Task: estimate the r²SCAN result for Al/Ni-terminated Cmmm Ni5Al3(001) with a flat, clean surface (cut with its top layer 1.86 Å above the next (Al/Ni) layer, termination variant 1, primitive surface cell, with the a axis shorter than b).
Answer: outermost interlayer spacing change (+ expansion, − contraction) -1.0 %

Q: What does r²SCAN give for hcp Ru(10-11) with a flat, clean surface (cut with its top layer 0.34 Å above the next, primitive surface cell)?
A: The outermost interlayer spacing change (+ expansion, − contraction) is -16.5 %.

Task: estimate the r²SCAN result for L10 TiAl(111) with a flat, clean surface (slab cell with in-plane area A = 111 Å^2).
Answer: outermost interlayer spacing change (+ expansion, − contraction) -0.4 %

Q: What does r²SCAN give for Si-terminated C54 TiSi2(011) with a flat, clean surface (cut with its top layer 1.04 Å above the next (Si) layer, primitive surface cell, with a the shortest axis and c the longest)?
A: The outermost interlayer spacing change (+ expansion, − contraction) is -17.0 %.